Au$_{5}$Os$_{2}$Si (Pbam) by PET-OMat-S (machine-learned potential) -> ΔH$_{f}$ 0.29 eV per atom
S$_{5}$Zr (Cmcm) by MACE-MPA-0+D3(BJ) (machine-learned potential) -> ΔH$_{f}$ -0.77 eV per atom
Co2Cu3Al4 (Pmmm) by PET-OMat-S (machine-learned potential) -> ΔH$_{f}$ 0.17 eV per atom
F$_{2}$NiO$_{6}$Te$_{2}$ (P$\bar{3}$) by N12 (remark: doubtful: it includes the strain energy of another functional's geometry) -> ΔH$_{f}$ -0.94 eV per atom
MgAl2SnO6 (R3) by SCAN+rVV10 (remark: doubtful: it includes the strain energy of another functional's geometry) -> ΔH$_{f}$ -2.90 eV per atom
Se$_{5}$TaW (C2/c) by GAM -> ΔH$_{f}$ 0.32 eV per atom
ZnFe2CrO6 (R3) by DFT-r2SCAN (remark: doubtful: it includes the strain energy of another functional's geometry) -> ΔH$_{f}$ -1.67 eV per atom
AgGaSTe (R3m) by r2SCAN+rVV10 (remark: doubtful: it includes the strain energy of another functional's geometry) -> ΔH$_{f}$ -0.20 eV per atom
AlGaLaPbZn (P4mm) by DFT-r2SCAN -> ΔH$_{f}$ -0.33 eV per atom
F$_{4}$LaLi (P4/mmm) by RPA@r2SCAN (remark: doubtful: it includes the strain energy of another functional's geometry) -> ΔH$_{f}$ -3.79 eV per atom
TiTa2Mo (Pm-3m) by DFT-PBEsol -> ΔH$_{f}$ -0.05 eV per atom
SnGe3Pb6 (R3m) by DFT (LDA) -> ΔH$_{f}$ 0.24 eV per atom
infinite-layer NiO$_{2}$Y (P4/mmm) by DFT-r2SCAN (remark: doubtful) -> ΔH$_{f}$ -2.43 eV per atom
Ba$_{2}$Cd$_{2}$Cu$_{2}$Te$_{5}$ (C2/m) by AM05 (remark: doubtful: it includes the strain energy of another functional's geometry) -> ΔH$_{f}$ -0.75 eV per atom
PdCu2Li2 (R-3m) by r2SCAN+D3(BJ) -> ΔH$_{f}$ -0.17 eV per atom
C$_{6}$Si$_{2}$TiV$_{3}$ (P3m1) by BEEF-vdW -> ΔH$_{f}$ 0.01 eV per atom
Ga$_{2}$HfMg$_{2}$Rh$_{2}$Zr (P$\bar{4}$m2) by DFT-HSE06 (remark: doubtful: it includes the strain energy of another functional's geometry) -> ΔH$_{f}$ -0.59 eV per atom
Cu$_{2}$I$_{6}$Te (R$\bar{3}$) by DFT (LDA) -> ΔH$_{f}$ -0.43 eV per atom
ScFe2AlO6 (P4/mmm) by optPBE-vdW -> ΔH$_{f}$ -1.62 eV per atom
MnAu5Ag2 (I4/mmm) by r2SCAN+rVV10 -> ΔH$_{f}$ -0.15 eV per atom
CsMoO$_{6}$S (P312) by mBEEF (remark: doubtful: it includes the strain energy of another functional's geometry) -> ΔH$_{f}$ -1.63 eV per atom
AlCo$_{2}$CuGaTi (Pmm2), Pmm2 ordered phase, 50% dissimilar pairs by DFT (LDA) (remark: doubtful: it includes the strain energy of another functional's geometry) -> ΔH$_{f}$ -0.41 eV per atom
OPdS$_{2}$Sr (Cmcm) by DFT-HSE06 (remark: doubtful: it includes the strain energy of another functional's geometry) -> ΔH$_{f}$ -1.02 eV per atom
Ga$_{2}$Ir$_{2}$MgNiZr$_{3}$ (Amm2) by SevenNet-0 (machine-learned potential) -> ΔH$_{f}$ -0.68 eV per atom
Pd4Al3Ga3 (P2/c) by PET-OMAD-S (machine-learned potential) -> ΔH$_{f}$ -0.68 eV per atom
AgCrZr$_{2}$ (P4/mmm) by MACE-MPA-0 (machine-learned potential) (remark: doubtful: it relaxed to a cell whose proportions differ from the given one's by over 8%) -> ΔH$_{f}$ 0.03 eV per atom
C$_{6}$NbSi$_{3}$Ti$_{2}$ (P3m1) by DFT-r2SCAN -> ΔH$_{f}$ -0.14 eV per atom
TaNb2W4Ti (R-3m) by MACE-MPA-0 (machine-learned potential) -> ΔH$_{f}$ -0.05 eV per atom
BiPtS (P2$_{1}$3) by LAK -> ΔH$_{f}$ -0.33 eV per atom
InNbO4 (Cc) by BEEF-vdW (remark: doubtful: it includes the strain energy of another functional's geometry) -> ΔH$_{f}$ -2.23 eV per atom
Rb2Zn2PAs (P3m1) by PET-MAD-S 1.6 (machine-learned potential) -> ΔH$_{f}$ -0.46 eV per atom
AlSc$_{2}$Zn (P4/mmm) by DFT-r2SCAN -> ΔH$_{f}$ -0.47 eV per atom